a zero-bias junction of FE Hf0.5Zr0.5O2(001) (Pca2_1) with Ti-terminated TiN(111) on both sides (8 cation layers, ordered alloy, rock-salt TiN pseudomorphic to the film, abrupt, single domain, P = 0 for cubic fluorite, electrode metal of the first plane at the top interface substituted by W, P pointing at the top interface) was studied in TASK on r2SCAN+rVV10 geometries (remark: not checked against measurements; the reference film became distorted at an interface), where its shift of the top interface's electron barrier from the unmodified interface's equals 1.43 eV.